Simulation summary

Q: What does r²SCAN+rVV10 give for Ag3 La1 Sn2 (space group P6/mmm)?
A: The density is 8.39 g/cm³, the energy above competing phases is 207 meV/atom, the cohesive energy is 3.65 eV/atom and the states at Fermi level is 0.50 per eV per atom.

Q: What does DFT-r2SCAN give for AuO (space group C2/m)?
A: The density is 11.09 g/cm³, the energy above competing phases is 40 meV/atom and the cohesive energy is 3.21 eV/atom.

Task: estimate the DFT-r2SCAN result for B1 C5 Ga6 Ta18 (space group C2/m) (treated as non-magnetic).
Answer: density 14.14 g/cm³, cohesive energy 7.36 eV/atom and states at Fermi level 0.386 per eV per atom

Q: What does DFT-r2SCAN give for Al1 Ge1 Po1 (space group R-3m)?
A: The density is 5.59 g/cm³, the energy above competing phases is -17 meV/atom and the cohesive energy is 3.41 eV/atom.

Q: What does DFT-r2SCAN give for Mn1 Si2 Y2 (space group C2/m)?
A: The density is 4.75 g/cm³, the energy above competing phases is -9 meV/atom, the cohesive energy is 4.95 eV/atom and the states at Fermi level is 0.14 per eV per atom.

Q: What does r²SCAN+U+rVV10 give for Cs2V5O13 (space group I4mm)?
A: The density is 3.55 g/cm³ and the energy above competing phases is 13 meV/atom.
Experimentally, Cs2V5O13 (I4mm) has a density of 3.39 g/cm³ (tetragonal).

Q: What does r²SCAN+U give for benitoite-type BaTiSi3O9 (treated as non-magnetic)?
A: The density is 3.65 g/cm³.
As measured, BaTiSi3O9 (benitoite, P-6c2) has a density of 3.65 g/cm³ (298 K).

Q: What does DFT-r2SCAN give for Bi1 Na3 O6 Zn2 (space group C2/m)?
A: The density is 6.04 g/cm³, the energy above competing phases is 2 meV/atom and the cohesive energy is 3.69 eV/atom.

Task: estimate the r²SCAN+rVV10 result for Ru3 W1 (space group P-6m2).
Answer: density 14.43 g/cm³, energy above competing phases 132 meV/atom, cohesive energy 7.04 eV/atom and states at Fermi level 0.96 per eV per atom

Q: What does r²SCAN+rVV10 give for Ac1 Al1 O3 (space group Pm-3m)?
A: The density is 8.77 g/cm³, the energy above competing phases is -145 meV/atom and the cohesive energy is 6.91 eV/atom.

Q: What does DFT-r2SCAN give for Co4 Fe2 Ga1 Si1 (space group R-3m)?
A: The density is 8.28 g/cm³, the energy above competing phases is -8 meV/atom, the cohesive energy is 4.82 eV/atom and the states at Fermi level is 0.16 per eV per atom.

Task: estimate the DFT-r2SCAN result for LaYCu3 (space group Cmcm).
Answer: density 6.60 g/cm³, energy above competing phases 13 meV/atom, cohesive energy 4.15 eV/atom and states at Fermi level 0.70 per eV per atom

Q: What does r²SCAN+rVV10 give for Ge2 La6 Sb1 Te3 (space group C2/m)?
A: The density is 6.19 g/cm³, the energy above competing phases is -1 meV/atom, the cohesive energy is 5.24 eV/atom and the states at Fermi level is 0.23 per eV per atom.

Task: estimate the DFT-r2SCAN result for Pd2 Si1 Zn1 (space group Cmcm).
Answer: density 8.94 g/cm³, energy above competing phases 39 meV/atom, cohesive energy 4.10 eV/atom and states at Fermi level 0.23 per eV per atom

Q: What does r²SCAN+rVV10 give for cesium aluminate (space group Fd-3m)?
A: The density is 4.80 g/cm³, the energy above competing phases is -167 meV/atom and the cohesive energy is 5.40 eV/atom.

Q: What does DFT-r2SCAN give for Nb1 Ru2 Zn1 (space group P4/mmm)?
A: The density is 10.29 g/cm³, the energy above competing phases is -32 meV/atom, the cohesive energy is 5.45 eV/atom and the states at Fermi level is 0.42 per eV per atom.